formula  symmetry  theory  result
Ca6N3HCl2  P-3m1  r2SCAN + spin-orbit coupling  VB spin splitting 0.00 meV; spin-splitting coefficient αVB 0.00 eV Å; conduction-band spin splitting Δc 0.00 meV; SOC-induced spin-splitting parameter α (conduction band) 0.00 eV Å
tetragonal AuSn₅Se₄  I4/mmm  r2SCAN+rVV10  occupation n_5d per Au atom 9.6; gold 5d band centre (filled states only, Fermi level at zero) -4.87 eV; occupation n_5s per Sn atom 1.8; tin 5s band centre (filled states only, Fermi level at zero) -6.53 eV; occupation n_5p per Sn atom 1.9; occupation n_4p per Se atom 4.5
tetragonal PtPb₂  I4/mcm  r2SCAN  Re(ε) at 633 nm -10; ε2 at 633 nm 24
tetragonal Cs₂Y₂Bi₂S  I4/mmm  r2SCAN+rVV10  shear modulus 14.0 GPa; Young modulus 35.9 GPa; Poisson ratio 0.28; ρ_calc 5.49 g/cm3; K 24.9 GPa; universal anisotropy index (5G_V/GR + KV/KR − 6) 7.1
trigonal Ca₆IrAu  P-31c  r2SCAN  nearest-neighbour bond length d(Ca–Ir) 2.77 Å; nearest-neighbour bond length d(Ca–Au) 2.94 Å
monoclinic C₁₀H₁₀Cl₂N₆O₂Zn  P2₁/m  r2SCAN+rVV10  hole effective mass at 3° from the c axis 1.8 m_0; effective hole mass parallel to b 46 m_0; effective hole mass along a direction tilted 3° from the normal to the b–c plane 48 m_0
monoclinic Rb₂LaPaSe₄  P2/m  HSE06  calculated E_gap 0.00 eV
orthorhombic TiNb₂Sb  Ama2  r2SCAN  nearest-neighbour bond length d(Ti–Nb) 2.62 Å; Nb–Nb nearest-neighbor distance 2.63 Å; nearest-neighbour bond length d(Ti–Sb) 2.92 Å
trigonal K₃GdSb₂O₆  P-3m1  r2SCAN shifted to the HSE06 gap  direct absorption onset at α = 1 μm⁻¹ 4.25 eV; calculated excess of the optical onset over the energy gap 0.46 eV; direct absorption onset at α = 10 μm⁻¹ 4.48 eV; optical absorption coefficient for vertical transitions at a wavelength of 589 nm 0.00 per μm; ideal solar cell efficiency for a 0.5 μm thick absorber with direct absorption only 0.0 %
monoclinic C₁₄H₁₀CdN₁₂S₂  C2/c  r2SCAN+rVV10  effective hole mass along the crystallographic c axis 3.8 m_0; hole effective mass perpendicular to the bc plane 43 m_0
Cs2NaVF6  C2/m  r2SCAN+U  average partial charge on cesium by Bader partitioning 0.92 e; average partial charge on sodium by Bader partitioning 0.90 e; average partial charge on vanadium by Bader partitioning 2.10 e; average partial charge on fluorine by Bader partitioning -0.81 e
HfZr4Fe5  P4/mmm  r2SCAN  magnetic moment per atom 0.00 μ_B/atom
tetragonal VFeZn₂  I4/mmm  r2SCAN  formation enthalpy -0.06 eV/atom
tetragonal Cu₂FeSiSe₄  I-42m  r2SCAN  magnetic moment per atom 0.00 μ_B/atom
monoclinic Sr₂AcRuO₆  P2₁/c  r2SCAN  EFG Vzz (Ru) -1.42 ×10²¹ V/m²; EFG asymmetry parameter η at the Ru site 0.99; Ru quadrupolar coupling magnitude 15.8 MHz; maximum ruthenium nuclear quadrupole resonance (NQR) frequency 4.19 MHz
rhombohedral Y₃Te₂  R-3m  r2SCAN+rVV10  nearest-neighbour bond length d(Y–Te) 3.04 Å